crystal & case & functional & remark & result \\
\hline
Mo$_3$Si(110) surface reaction MoOCl$_4$* → MoOCl$_3$* + Cl* (Si-terminated slab, 8.9 at./nm² of preadsorbed Si) & slab cell with a surface area of 1.35 nm² & r²SCAN+rVV10//rev-vdW-DF2 & the same calculation in rev-vdW-DF2 missed its lab check on clean surfaces' barriers; an adsorbed state may be short-lived; it may split as it lands; no saddle, as the path falls straight to the products; the top lies below the separated reactants or products & maximum energy along the proposed reaction path, relative to the adsorbed reactant -0.01 eV \\
reaction Ni(CH2CHCH2)(Cp)* → Ni(CH2CHCH2)* + (Cp)* on Ni/Si-terminated NiSi(111) precovered with 1.7 CH2CHCH2 per nm² & slab cell with a surface area of 1.16 nm² & RPBE//rev-vdW-DF2 & no saddle, and the path may rise further & maximum energy along the proposed reaction path, relative to the adsorbed reactant 0.43 eV; highest energy on the proposed pathway, relative to the vapour-phase reactant 0.16 eV \\
the reaction Zn(C2H5)2Cl* → Zn(C2H5)2* + Cl* on W(110) & - & RPBE//rev-vdW-DF2 & a bond is so stretched that an adsorbate may be little more than its pieces; no saddle, as the path falls straight to the products; the top lies below the separated reactants or products & maximum energy along the proposed reaction path, relative to the adsorbed reactant -0.05 eV \\
reaction Al(CH3CH(CH2)CH3)3* → Al(CH3CH(CH2)CH3)2* + CH3CH(CH2)CH3* on Al-terminated θ-CuAl2(001) & - & r²SCAN+rVV10//rev-vdW-DF2 & the same calculation in rev-vdW-DF2 missed its lab check; no saddle, as the path falls straight to the products & maximum energy along the proposed reaction path, relative to the adsorbed reactant 0.19 eV \\
AlH(CH$_3$)I(ads) → Al(CH$_3$)I(ads) + H(ads) on Al/Cu-terminated η2-CuAl(001) in the b < c < a axis setting & - & RPBE//rev-vdW-DF2 & no saddle was found on the path & maximum energy along the proposed reaction path, relative to the adsorbed reactant 0.54 eV; highest energy on the proposed pathway, relative to the vapour-phase reactant -0.90 eV \\